{"compound": "orthorhombic Al2 Mg1 O4", "space_group": "Cmcm, no. 63", "method": "HSE", "computed width of the largest electronic gap close to EF [eV]": 7.116, "computed energy separation between the highest filled and lowest empty states [eV]": 7.116}
{"compound": "orthorhombic As2 Rb2 Sn1", "space_group": "Ibam, no. 72", "system": "substitutional gallium impurity at the tin site, 10% Ga", "method": "HSE", "remark": "doubtful: the cells may be in different spin or electronic states, so their differences needn't come from the stated change", "computed width of the largest electronic gap close to EF [eV]": 1.036}